Calculated properties

Al(EtCp)I2 adsorbed on Al-terminated Ni2Al3(10-11) by rev-vdW-DF2 (remark: an adsorbate's ring lies on the surface, and has nearly left its metal; some starts fell apart, so it may be short-lived) => shortest Al(adsorbate)–Al(surface) bond length 2.64 Å, smallest bond length between C of the adsorbate and Al of the surface 2.05 Å, smallest bond length between I of the adsorbate and Al of the surface 2.92 Å, maximum C-C bond length within the adsorbate 1.56 Å, d_Al–C of the adsorbed species 2.03 Å, maximum Al-I bond length within the adsorbate 2.81 Å
Al(C2H5)3 adsorbed on Al-terminated γ-TiAl(110) precovered with 17.5 Al per nm², 1.37 nm² cell by rev-vdW-DF2 => shortest Al(adsorbate)–Al(surface) bond length 2.62 Å, smallest bond length between C of the adsorbate and Al of the surface 2.14 Å, maximum Al-C bond length within the adsorbate 2.33 Å, C-C bond length of the adsorbed species 1.54 Å
AlI adsorbate on NiAl(100), Al-terminated by rev-vdW-DF2 => shortest Al(adsorbate)–Al(surface) bond length 2.67 Å, d_Al–I of the adsorbed species 2.52 Å
adsorbed Al(CH<sub>3</sub>)<sub>2</sub>Cl on Al-terminated RuAl(100) carrying 16.7 pre-adsorbed O per nm², 1.07 nm² cell by rev-vdW-DF2 (remark: the surface itself rearranges; the layer rearranges into a lower form than its reference; it may split as it lands; the layer has a lower arrangement that the search missed) => shortest Al(adsorbate)–Al(surface) bond length 3.17 Å, smallest bond length between Cl of the adsorbate and Al of the surface 2.26 Å, d_Al–C of the adsorbed species 1.96 Å, d_Al–Cl of the adsorbed species 2.43 Å